DFT results

According to GGA-PBE, ordered Hf<sub>0.5</sub>Ti<sub>0.5</sub>O<sub>2</sub> [P2<sub>1</sub>] has a shortest distance from Ti to its first shell of neighbours of 1.873 Å and a longest distance from Ti to its first shell of neighbours of 2.250 Å.